{"formula": "Ca2Ru3O8", "sg": "C2/m", "xc": "Boltzmann equation in the hybrid HSE06", "remark": "without scattering by spins, k-mesh untested", "κ_ph anisotropy ratio (max/min, 300 K, HSE06-BTE)": 2.06, "smallest eigenvalue of κ_lat (HSE06, phonon BTE, T = 300 K) [W/m-K]": 7.74, "average lattice thermal conductivity at 300 K (HSE06) [W/m-K]": 11.6}
{"formula": "Bi2ZnFe2O8(OH)2", "sg": "P2_1/c, no. 14", "xc": "PBEsol+DMFT at 600 K with no U on the anions", "remark": "as a metal, which may be false", "T_vis of a 10 nm metal film from DMFT [%]": 70, "DMFT optical spectral weight below 0.5 eV relative to band theory [%]": 27, "α_sol (flat metal surface, DMFT) [%]": 79, "optical absorption coefficient α at λ = 633 nm (DMFT) [per μm]": 17.0, "DMFT reflectance at 633 nm [%]": 19, "E_g (paramagnetic, DMFT optics) [eV]": 0.0}
{"formula": "LaLuS3", "sg": "Pnma", "xc": "DFT-r2SCAN", "κ_L along a at 300 K (BTE, r2SCAN) [W/m-K]": 2.38, "b-axis lattice thermal conductivity at 300 K from the Boltzmann transport equation with r2SCAN [W/m-K]": 1.60, "κ_L along c at 300 K (r2SCAN-BTE) [W/m-K]": 1.78, "κ-weighted median phonon MFP (r2SCAN, BTE, 300 K) [nm]": 28.2, "Tr(κ_L)/3 of the isotopically pure material at 300 K (BTE, r2SCAN functional) [W/m-K]": 1.92, "4-phonon to total scattering rate ratio for heat-carrying modes (phonon BTE, r2SCAN, 300 K) [%]": 15.1}
{"formula": "Ti2Sn", "sg": "P6_3/mmc, no. 194", "xc": "r2SCAN+rVV10", "redness minus yellowness (a* − b*)": -8.4}
{"formula": "BaHoAgSe3", "sg": "Cmcm", "xc": "r2SCAN+rVV10", "modulus of elasticity in shear [GPa]": 28, "elastic modulus [GPa]": 71}
{"formula": "NiPdSn4", "sg": "P4/mmm, no. 123", "xc": "DFT-r2SCAN", "ΔH_f [eV per atom]": -0.2}
{"formula": "Sr2Sn", "sg": "Pnma, no. 62", "xc": "TASK", "computed E_g,dir^TASK − E_g,fund^TASK [eV]": 0.00}
{"formula": "alumotantite (AlTaO4)", "xc": "harmonic phonons in HSE06 (as a correction to r2SCAN's)", "⟨ω_ph⟩ (HSE06) [1/cm]": 434.6, "ZPE (HSE06) [meV atom⁻¹]": 80.8, "HSE06 frequency of the lowest cell-doubling zone-boundary mode (imaginary modes shown as negative) [1/cm]": 50, "HSE06 phonon cutoff frequency ω_max [1/cm]": 879}